Calculated properties

- orthorhombic Si$_{2}$N$_{2}$O (Cmc2$_{1}$), defect pair of the N vacancy and an O-on-N antisite, charge +1, spin 1/2, about C1 symmetry, nucleus: Si with 1 O at 1.61 Å and 2 N at 1.70 to 1.72 Å, with the most spin: HSE06 (remark: this charge is never the stable one; the isotropic part lacks core polarization) isotropic part of the ²⁹Si hyperfine tensor -366 MHz, anisotropic ²⁹Si hyperfine constant b (A∥ = a + 2b) -33.4 MHz
- silicon nitride wet-etch step in which water, aided by H$_{3}$PO$_{4}$, cleaves the Si–N bond of Si(OH)$_{2}$-NH in the ring cluster model Si(OH)$_{2}$NH(SiH$_{2}$NH)$_{2}$ in aqueous solution, associative pathway, 3 additional explicit waters, etchant concentration 1 mol/L: ωB97M-V/SMD//B3LYP-D4 (remark: this method missed its lab check; the change with temperature is unreliable; ωB97M-V's Si-N barriers are far below those from measured etch rates) ΔG‡ at 80 °C (maximum rise in G from the reactants or any prior minimum) 51.0 kJ/mol, base-10 logarithm of the per-bond Eyring rate in s⁻¹ at 80 °C and an etchant concentration of 1 mol L⁻¹ 5.3, ΔG‡ at 160 °C (maximum rise in G from the reactants or any prior minimum) 66.8 kJ/mol, base-10 logarithm of the per-bond Eyring rate in s⁻¹ at 160 °C and an etchant concentration of 1 mol L⁻¹ 4.9
- gas-phase EI fragmentation pathway MoO$_{2}$Cl(OH) + e⁻ → MoOCl(OH) + O⁺ + 2e⁻: CCSD(T)//ωB97X-D3(BJ) (remark: not checked against measurements; a large triples correction) thermochemical threshold at 0 K 19.87 eV
- one O2 molecule on free-standing graphene with a six-atom hole (one ring) whose 6 rim atoms are replaced by N: transition-state theory on RPBE-D3(0) on r2SCAN+rVV10 geometries (remark: not checked against measurements; rough, by a factor of ten or more; no tunnelling) log10 of the permeation rate per pore in s⁻¹ from the gas at 1 bar and 25 °C 0.0, log10 of the permeation rate per pore in s⁻¹ from the gas at 1 bar and 400 °C 3.0
- gaseous GeCl3(OSiH3), name: trichloro(siloxy)germane: r2SCAN-D4//ωB97X-D3(BJ) (remark: not checked against measurements; the ion is at best metastable) adiabatic IP 10.18 eV
- interstitial H$_{2}$ in a-InGaZnO with In:Ga:Zn = 1:2:1, averaged over void-adjacent sites: r2SCAN + transition-state theory (remark: a learned potential made the glass; not checked against measurements) common logarithm of the H$_{2}$ → M–H + hydroxyl hop rate per second over the lowest barrier, q = 0, 100 °C 5.3, common logarithm of the H$_{2}$ → M–H + hydroxyl hop rate per second over the lowest barrier, q = 0, 250 °C 7.1, common logarithm of the H$_{2}$ → M–H + hydroxyl hop rate per second over the lowest barrier, q = 0, 400 °C 8.1
- Ir monomer at a close-packed step on Mo(110): transition-state theory on RPBE with r2SCAN+rVV10's prefactor (remark: the same calculation in r2SCAN+rVV10 missed its lab check on barriers) per-path rate constant for interlayer hopping down the step at 25 °C 1.4e-05 s⁻¹, per-path rate constant for interlayer hopping down the step at 100 °C 0.036 s⁻¹, per-path rate constant for interlayer hopping down the step at 250 °C 280 s⁻¹, per-path rate constant for interlayer hopping down the step at 400 °C 41000 s⁻¹
- a-InGaZnO$_{4}$ (low density, 5.53 g/cc), O atom (bonded to 1 In, 1 Ga and 2 Zn; 2.61 Å from the defect) at an O vacancy holding one H (charge -1; as H on metal; the missing O was bonded to 2 In and 1 Ga; nearest metals In at 1.9 Å, Ga at 1.9 Å, In at 2.1 Å, Zn at 3.9 Å and Zn at 3.9 Å): HSE06 on r2SCAN geometries (remark: such values missed their lab check; a learned potential made the glass; metals trap two of the electrons, and in HSE06 such forms are almost never as stable as charge +1) oxygen-17 quadrupolar coupling C_Q 2.34 MHz
- vacuum-separated Hf$_{0.5}$Zr$_{0.5}$O$_{2}$ (100) slab containing 6 cation planes and constructed from the non-centrosymmetric orthorhombic structure (space group Pca2_1), polar axis c, Hf and Zr in alternate planes, 1×2 cell, bare, doped with 1 Ge for Hf per 51 Å² cell, dopants in the second cation layer at the face with the lower vacuum level before doping: r2SCAN+rVV10 (remark: not checked against measurements; the k-mesh can miss a band edge) ionisation energy (face with the higher vacuum level before doping) 7.59 eV, ionisation energy (face with the lower vacuum level before doping) 7.46 eV, electron affinity (face with the higher vacuum level before doping) 3.63 eV, electron affinity (face with the lower vacuum level before doping) 3.49 eV, computed energy gap (counting any surface states) 3.96 eV
- hydroxylated ($\bar{1}$11) surface of monoclinic HfO$_{2}$ with 2.3 terminal and 2.3 bridging OH groups per nm², surface O atom (bonded to 2 Hf, and to Hf of the adsorbate; 0.6 Å below the adsorbate-free surface's top heavy atom; one of 2 alike) beside the adsorbed product of the step O-H* + (O)2Hf(C5H5)(NMe2)* → (O)3Hf(C5H5)* + HNMe2 (earlier: HfCp(NMe2)3 binds at O-H and loses NMe2 as HNMe2, then the grafted group loses NMe2 as HNMe2 to another O-H), coverage = 0.76/nm2: r2SCAN on r2SCAN+rVV10 geometries (remark: the product may have lower forms) ground-state QTAIM charge of O -1.29 e, Bader charge on O in the core-hole state, including the charge of the hole -0.78 e, full span of initial-state O 1s XPS shifts within the set of like atoms (highest − lowest) 0.20 eV
- h-BN-like bulk Al$_{0.75}$Sc$_{0.25}$N (layers kept flat) with 6.25% of the cations replaced by Ca and 2.08% of the N atoms removed for charge compensation, relaxed lattice parameters and positions (zero stress), one Al$_{33}$Sc$_{12}$Ca$_{3}$N$_{47}$ SQS, no configurational averaging: r2SCAN+rVV10 (remark: not checked against measurements) total energy difference with respect to the wurtzite phase 83.5 meV per formula unit
- gaseous InCl(OtBu), name: (tert-butoxo)chloroindium: ωB97M-V//ωB97X-D3(BJ) contribution of indium 5s atomic orbitals to the molecular orbital that loses an electron on vertical ionization 40 %, contribution of oxygen 2p atomic orbitals to the molecular orbital that loses an electron on vertical ionization 18 %, contribution of chlorine 3p atomic orbitals to the molecular orbital that loses an electron on vertical ionization 15 %, contribution of indium 5p atomic orbitals to the molecular orbital that loses an electron on vertical ionization 14 %, contribution of carbon 2p atomic orbitals to the molecular orbital that loses an electron on vertical ionization 4 %, fraction of the orbital vacated by vertical ionization not spanned by the occupied free-atom shells 6 %
- gas-phase ion-pair formation e⁻ + Mg(OH)(OEt) → Mg(OEt)⁺ + OH⁻ + e⁻: ωB97M-V//ωB97X-D3(BJ) (remark: not checked against measurements) thermochemical threshold at 0 K 10.16 eV
- zinc-blende GaP (F$\bar{4}$3m), Zn interstitial, charge state +2, free-carrier scattering neglected: HSE06 (partly with r2SCAN force constants) + T-matrix and Boltzmann transport (remark: the same calculation in r2SCAN missed its lab check on dopants that give free carriers; the defect's scattering is probably a little low) phononic thermal conductivity at room temperature with 1 × 10¹⁷ defects per cubic centimeter 113 W/mK, 300 K lattice thermal conductivity at a defect density of 1E18 cm-3 108 W/mK, lattice heat conductivity for 1 × 10¹⁹ defects per cubic centimeter at room temperature 82.7 W/mK, lattice contribution to the thermal conductivity at room temperature with 1 × 10²⁰ defects per cm³ 41.7 W/mK, 300 K lattice thermal conductivity at a defect density of 1E21 cm-3 18.3 W/mK
- the intermediate in the aqueous oxidation of the Si-H bond of SiF3-H by H2O2, 3 further explicit waters, etchant at 1 mol/L, multistep oxidation; at this point: adduct: B3LYP-D4/C-PCM Si–H distance to the leaving group 1.477 angstrom, internuclear separation R(Si–O) of the new bond 1.804 angstrom, angle of the new bond relative to the bond to the leaving group 83 degrees
- first transition state in the aqueous cleavage of the Ge-Ge bond of GeH(GeH3)(OH)-GeH3 (a cluster model of germanium) by water, 3 further explicit waters, in pure water, direct path with no adduct; at this point: Ge-O forms and Ge-Ge breaks: ωB97M-V/SMD//B3LYP-D4 Ge(central)–Ge(leaving) Wiberg index 0.06, q$_{IAO}$(central Ge) 1.01 e, IAO atomic charge on the departing Ge atom -0.41 e, Wiberg index for the partially formed Ge-O bond 0.60
- gas-phase reaction Cu(hfac)(CNMe) → Cu(hfac) + CNMe, CNMe: methyl isocyanide, hfac: hexafluoroacetylacetonato: a collision-limit estimate on CCSD(T)//PBE0-D3(BJ) (remark: not checked against measurements) log10 of an upper bound on the high-pressure rate constant in s⁻¹ at 200 °C -4.4, log10 of an upper bound on the high-pressure rate constant in s⁻¹ at 300 °C -0.6, log10 of an upper bound on the high-pressure rate constant in s⁻¹ at 400 °C 2.0
- gas-phase reaction AlH3(NMe3) + NH3 → AlH2(NH2)(NMe3) + H2: PBE0-D3(BJ) (remark: not checked against measurements; the barrier from the reactants' complex may be much higher) single-step enthalpy of the transition state relative to separated reactants at 298 K 59.5 kJ/mol, entropy of activation at 298 K and 1 bar (elementary step, from separated reactants) -143 J/(mol K)
- gas-phase reaction ZrCp2F2 → ZrCp2F + F: CCSD(T)//PBE0-D3(BJ) (remark: not checked against measurements) BDE_298 574.9 kJ/mol
- sublimation Au2(C10H17N2)2(s) → Au2(C10H17N2)2(g) (C10H17N2 has SMILES CC1(C)CC2CC(C)(C)[N-]C2=N1), orthorhombic molecular crystal in Pbca with 4 formula units in the unit cell: PBE0-D4//rev-vdW-DF2 (remark: the same calculation in rev-vdW-DF2 missed its lab check on differences between like compounds) static energy of sublimation ΔE$_{sub}$, phonons and molecular vibrations excluded 146.0 kJ/mol, latent heat of sublimation at 298 K, estimated by subtracting 2RT from the static energy 141.0 kJ/mol, D4 contribution to ΔE$_{sub}$ (static) 155.3 kJ/mol
- aqueous [Ta(C4H3O6)(OH)3]⁻, distorted octahedral, singlet, ligand bound by 1 alcohol O and 2 carboxyl O, protonated at alcohol O; ligand, in any protonation state: L-tartrate: ωB97M-V/SMD//B3LYP-D4 with no outer waters ε$_{HOMO}$ -9.784 eV, LUMO energy (may be a diffuse state) 0.798 eV, ΔE$_{solv}$ (continuum model) -271.0 kJ/mol, dipole moment in the center-of-mass frame 8.77 D
- gaseous SiH2(CO), name: carbonyldihydridosilicon: ωB97X-D3(BJ) Hirshfeld partial charge on silicon 0.04 e, q$_{Hirshfeld}$ per H atom -0.07 e, Hirshfeld charge of the carbonyl ligand 0.10 e
- aqueous hydrolysis of the silicon model compound SiH(SiH$_{3}$)F-SiH$_{3}$ at the Si-Si bond, associative reaction in pure water with 3 more waters included explicitly: PBE0-D3(BJ)/SMD//B3LYP-D4 (remark: this method missed its lab check; the change with temperature is unreliable) log10 k (Eyring, per bond, k in s⁻¹, 80 °C, pure water) -1.6, log10 k (Eyring, per bond, k in s⁻¹, 160 °C, pure water) -0.3
- tetragonal PbTiO$_{3}$ (P4mm), Mg interstitial, using elemental reference phases for the atomic chemical potentials: HSE06 (remark: a lower state may be missing; not checked against measurements) midgap formation energy -1.24 eV, equilibrium charge state for a mid-gap Fermi level 2 e, defect formation energy at the valence band maximum (q = +2) -4.38 eV, defect formation energy at the valence band maximum (q = +1) -1.73 eV